DFT (LDA) gives orthorhombic Ti2NbCN2 (Imm2) (remark: doubtful: it includes the strain energy of another functional's geometry) a ΔEf of -1.6 eV atom⁻¹.
PBE+D3(BJ) predicts that monoclinic zirconium platinum selenide ZrPtSe4 (P2/m) has a ΔEf of -0.8 eV atom⁻¹.
PBE+U gives tetragonal cesium silver iron fluoride CsAg2Fe2F7 (I4/mmm) a ΔEf of -2.2 eV atom⁻¹.
PET-OMat-S (machine-learned potential) gives cubic ruthenium phosphide Ru2P (Fm-3m) a ΔEf of -0.3 eV atom⁻¹.